Computed values

compound; symmetry; system; method; result
Y₃Lu₅O₄; C2; -; r²SCAN; lowest q = 0 optical phonon frequency ν_opt (minus sign if imaginary) 48.02 cm⁻¹
ordered In₁.₅Al₀.₅S₃; Cm; 6 GPa; rVV10; lowest q = 0 optical phonon frequency ν_opt (minus sign if imaginary) -54.31 cm⁻¹
PdCu₂; C2/m; 2 GPa; EAM (force field); lowest q = 0 optical phonon frequency ν_opt (minus sign if imaginary) 106.4 cm⁻¹
InB₃SbAs₃; Pm; -; MACE-MPA-0 (machine-learned potential); lowest q = 0 optical phonon frequency ν_opt (minus sign if imaginary) 58.53 cm⁻¹
HfZr₂Rh₆Ga₃; Immm; 5 GPa; GGA-PBEsol; lowest q = 0 optical phonon frequency ν_opt (minus sign if imaginary) 103.2 cm⁻¹
chalcopyrite BeSnP₂; -; -; GGA-PBEsol; "lowest q = 0 optical phonon frequency ν_opt (minus sign if imaginary) 97.67 cm⁻¹; directionally averaged lattice thermal conductivity κ_L at room temperature 30.31 W/(m·K); κ_L (⊥ c, 300 K) 31.38 W/(m·K); lattice thermal conductivity parallel to c (300 K) 28.18 W/(m·K); mean κ_lat of the monoisotopic crystal at room temperature 34.96 W/(m·K)"
Ti₃S₂Se₄; P3m1; -; r2SCAN+D3(BJ); lowest q = 0 optical phonon frequency ν_opt (minus sign if imaginary) 26.42 cm⁻¹
MgLu₂HfO₆; R3̄; -; PET-OMAD-S+D3(BJ) (machine-learned potential); "lowest q = 0 optical phonon frequency ν_opt (minus sign if imaginary) 112.3 cm⁻¹; directionally averaged lattice thermal conductivity κ_L at room temperature 5.112 W/(m·K); κ_L (⊥ c, 300 K) 5.795 W/(m·K); lattice thermal conductivity parallel to c (300 K) 3.746 W/(m·K); mean κ_lat of the monoisotopic crystal at room temperature 5.123 W/(m·K)"